Computed values

Calculations on 4-atom Pd cluster on CH3-covered Si(111) with full coverage of one CH3 on each top-layer Si atom (most stable of the structures adsorbed flat) with r2SCAN+rVV10 (remark: an atom lies within the surface; the lowest form lies wholly beneath the top layer; the flat form isn't level) yield a minimum Pd–Pd distance within the cluster of 2.85 Å, a shortest interatomic distance to Si in the surface of 2.36 Å and a metal–support adhesion energy of the whole cluster, with the free cluster held in its adsorbed shape (positive if bound) of 10.83 eV. Calculations on 5-atom Pd nucleus on a Pt(111) substrate (most stable of the structures adsorbed flat) with r2SCAN+rVV10 (remark: the program warned about an electronic state) yield a minimum Pd–Pd distance within the cluster of 2.69 Å, a shortest interatomic distance to Pt in the surface of 2.61 Å, an overall charge state of the cluster from Bader charge analysis of 0.30 e, a μ_spin(cluster), Hirshfeld of 0.0 Bohr magnetons and a metal–support adhesion energy of the whole cluster, with the free cluster held in its adsorbed shape (positive if bound) of 12.04 eV. With r2SCAN+rVV10, we obtain for a 6-atom Pd cluster on bare CoSi2(111), ending in a Si-Co-Si trilayer (lowest heaped or upright form) a minimum Pd–Pd distance within the cluster of 2.61 Å, a shortest interatomic distance to Si in the surface of 2.30 Å, an overall charge state of the cluster from Bader charge analysis of -2.13 e, a μ_spin(cluster), Hirshfeld of 0.0 Bohr magnetons and a metal–support adhesion energy of the whole cluster, with the free cluster held in its adsorbed shape (positive if bound) of 19.06 eV. Calculations on a cluster of 2 Pd atoms on adsorbate-free Ge(100) in the p(2×2) buckled-dimer reconstruction (lowest-energy configuration found, surface reaction allowed) with r2SCAN+rVV10 (remark: an atom lies within the surface; the lowest form lies wholly beneath the top layer; it reacts with the surface, and a lower structure may well be missing) yield a minimum Pd–Pd distance within the cluster of 2.83 Å, a shortest interatomic distance to Ge in the surface of 2.45 Å, an overall charge state of the cluster from Bader charge analysis of -0.72 e, a μ_spin(cluster), Hirshfeld of 0.0 Bohr magnetons and a metal–support adhesion energy of the whole cluster, with the free cluster held in its adsorbed shape (positive if bound) of 7.52 eV. With r2SCAN+rVV10, we obtain for the Pd cluster of 5 atoms on β-Si3N4(10-10) carrying 4.5 NH2/nm² and 4.5 NH/nm² (most stable 3D or vertical isomer) a minimum Pd–Pd distance within the cluster of 2.50 Å, a shortest interatomic distance to N in the surface of 2.12 Å, an overall charge state of the cluster from Bader charge analysis of -0.23 e, a μ_spin(cluster), Hirshfeld of 2.0 Bohr magnetons and a metal–support adhesion energy of the whole cluster, with the free cluster held in its adsorbed shape (positive if bound) of 3.88 eV.